Q: What does r2SCAN+rVV10 give for a neutral C atom on Ge's site in H-covered Ge(111) (1.25 nm² cell)?
A: The average distance from the carbon atom in the uppermost atomic layer to the host atoms bonded to it is 2.08 Å, the average bond distance ⟨r⟩ to the surrounding host atoms for C in the second atomic plane is 2.06 Å, the average C–host bond length for C in the third atomic layer is 2.09 Å, the mean length of the C atom's bonds to the host (in the fourth atomic layer) is 2.11 Å and the mean length of the C atom's bonds to the host (in the eighth atomic layer) is 2.12 Å.